Simulation summary

Formula & Space group & System & Theory & Remark & Result \\
\hline
Y$_2$Cr$_2$CSi$_2$ & C2/m & - & r2SCAN+rVV10 & - & density of states N(E) averaged over approximately E$_F$ ± 0.2 eV 0.362 states/eV per atom \\
WHg$_2$TlF$_6$ & Immm & - & r2SCAN+SOC & - & density of states N(E) averaged over approximately E$_F$ ± 0.2 eV 1.077 states/eV per atom \\
LaNiSiN(100) slab & P4/nmm & 5.7 Å slab & LDA & - & density of states N(E) averaged over approximately E$_F$ ± 0.2 eV 0.462 states/eV per atom \\
TiPtGa(11$\bar{2}$0) slab & P6$_3$/mmc & 8.7 Å slab & r2SCAN+rVV10 & - & density of states N(E) averaged over approximately E$_F$ ± 0.2 eV 0.775 states/eV per atom \\
Sc$_2$GaSn$_3$(101) slab & I4$_1$/amd & 8.2 Å slab & r2SCAN+D3(BJ) & - & density of states N(E) averaged over approximately E$_F$ ± 0.2 eV 0.595 states/eV per atom \\
AgZnGa & I4mm & - & HSE06 & - & density of states N(E) averaged over approximately E$_F$ ± 0.2 eV 0.212 states/eV per atom; ⟨v$_F$⟩ 13.46 10⁵ m/s \\
Fe4Ge & - & (110) film, about 9 Å thick, with Os for the outermost Fe & HSE06 & - & density of states N(E) averaged over approximately E$_F$ ± 0.2 eV 0.352 states/eV per atom; near-E$_F$ spin polarization -5.23 %; maximum spin magnetic moment on a single atom 3.208 Bohr magnetons \\
Mg2Rh & I4/mmm & (110) surface, 11.2 Å film & v2-sregTM & doubtful & density of states N(E) averaged over approximately E$_F$ ± 0.2 eV 0.463 states/eV per atom \\
TiW3 & Immm & (010) surface, 4.4 Å film & HSEsol & - & density of states N(E) averaged over approximately E$_F$ ± 0.2 eV 0.795 states/eV per atom \\
LaTiNi$_2$Ge$_2$(11$\bar{2}$0) slab & P$\bar{3}$m1 & 4.1 Å slab & r2SCAN & - & density of states N(E) averaged over approximately E$_F$ ± 0.2 eV 0.840 states/eV per atom \\
CaScSe$_2$(11$\bar{2}$0) slab & R$\bar{3}$m & 5.9 Å slab & LDA & - & density of states N(E) averaged over approximately E$_F$ ± 0.2 eV 0.620 states/eV per atom \\
Cu$_2$AlTeSe$_2$(110) slab & Cmc2$_1$ & 11.9 Å slab & HISS & - & density of states N(E) averaged over approximately E$_F$ ± 0.2 eV 0.403 states/eV per atom \\
CrRh$_3$ & I4/mmm & - & PBEsol & - & density of states N(E) averaged over approximately E$_F$ ± 0.2 eV 1.166 states/eV per atom; ⟨v$_F$⟩ 3.798 10⁵ m/s; near-E$_F$ spin polarization 16.37 %; maximum spin magnetic moment on a single atom 1.375 Bohr magnetons \\
ScRhPtSn(100) slab & I$\bar{4}$m2 & 6.3 Å slab & r2SCAN+D3(BJ) & - & density of states N(E) averaged over approximately E$_F$ ± 0.2 eV 0.592 states/eV per atom \\
NbPd & - & (100)-cut slab, roughly 9 angstroms thick, using the ordered phase's crystallographic axes & PBEsol & - & density of states N(E) averaged over approximately E$_F$ ± 0.2 eV 1.037 states/eV per atom \\
Pt$_2$Ni$_5$Ga$_2$ & C2/m & - & BLYP & - & density of states N(E) averaged over approximately E$_F$ ± 0.2 eV 1.087 states/eV per atom \\
Ca$_2$YZn$_3$ & - & (110)-cut slab, ≈8 Å thick, Ca → Mg substitution at the outermost Ca sites & PBEsol & - & density of states N(E) averaged over approximately E$_F$ ± 0.2 eV 0.653 states/eV per atom \\
CoPt$_3$(100) slab & I4/mmm & 3.8 Å slab & PBEsol & - & density of states N(E) averaged over approximately E$_F$ ± 0.2 eV 1.728 states/eV per atom; near-E$_F$ spin polarization -47.12 %; maximum spin magnetic moment on a single atom 2.168 Bohr magnetons \\
LaAgCuGe$_2$(100) slab & I$\bar{4}$m2 & 8.5 Å slab & LDA & - & density of states N(E) averaged over approximately E$_F$ ± 0.2 eV 0.540 states/eV per atom \\
HfNi$_8$ & I4/mmm & - & rev-vdW-DF2 & - & density of states N(E) averaged over approximately E$_F$ ± 0.2 eV 1.340 states/eV per atom; near-E$_F$ spin polarization -40.16 %; maximum spin magnetic moment on a single atom 0.259 Bohr magnetons \\
AgCuAl$_4$(11$\bar{2}$0) slab & P3m1 & 5.7 Å slab & r2SCAN & doubtful: the cells may differ in a second way, such as a distortion that only some of them made, so their differences needn't come from the stated change & density of states N(E) averaged over approximately E$_F$ ± 0.2 eV 0.332 states/eV per atom \\
Hf2Zr2S5Te3 & Pm & sheet, 3 layers & LDA & - & density of states N(E) averaged over approximately E$_F$ ± 0.2 eV 0.125 states/eV per atom \\
Fr3As & P63/mmc & (0001) surface, 17.0 Å film & HSE06 & - & density of states N(E) averaged over approximately E$_F$ ± 0.2 eV 0.558 states/eV per atom \\
MnFe3 & P4/mmm & - & LDA & - & density of states N(E) averaged over approximately E$_F$ ± 0.2 eV 1.175 states/eV per atom; ⟨v$_F$⟩ 2.321 10⁵ m/s; near-E$_F$ spin polarization 40.10 %; maximum spin magnetic moment on a single atom 2.204 Bohr magnetons \\
LaPdSi(100) slab & I4$_1$md & 8.5 Å slab & PBEsol & - & density of states N(E) averaged over approximately E$_F$ ± 0.2 eV 0.646 states/eV per atom \\
Ti2Rh3 & - & (001) film, about 8 Å thick, with Ni for the outermost Rh & LDA & - & density of states N(E) averaged over approximately E$_F$ ± 0.2 eV 1.432 states/eV per atom \\
YPd$_2$Sb(10$\bar{1}$0) slab & P6$_3$/mmc & 11.7 Å slab & PBEsol & - & density of states N(E) averaged over approximately E$_F$ ± 0.2 eV 0.622 states/eV per atom \\
AuIn$_6$Bi$_2$ & P2/m & - & MS1 & - & density of states N(E) averaged over approximately E$_F$ ± 0.2 eV 0.423 states/eV per atom \\
V$_2$CSn MAX phase(11$\bar{2}$0) slab & - & 6.2 Å slab & HISS & - & density of states N(E) averaged over approximately E$_F$ ± 0.2 eV 0.349 states/eV per atom \\
Sc$_4$FeRh$_3$(100) slab & I4/mmm & 6.7 Å slab & r2SCAN & - & density of states N(E) averaged over approximately E$_F$ ± 0.2 eV 0.709 states/eV per atom; near-E$_F$ spin polarization -23.45 %; maximum spin magnetic moment on a single atom 2.828 Bohr magnetons \\
NbNi$_2$(001) slab & I4/mmm & 15.6 Å slab & MS1 & doubtful: the average over energy may be far from the value at the Fermi level itself, and can even change the other way & density of states N(E) averaged over approximately E$_F$ ± 0.2 eV 0.666 states/eV per atom \\
Sr$_4$Ca$_3$ & - & (110)-cut slab, ~10 Å slab cut parallel to the {110} planes of the cubic parent structure & HSE06 & - & density of states N(E) averaged over approximately E$_F$ ± 0.2 eV 1.196 states/eV per atom \\